Al3AuLa [I4mm, No. 107] (structure optimized with r2SCAN) was studied in DFT-PBEsol, where its ⟨v_F⟩ equals 7.42 ×10⁵ m/s.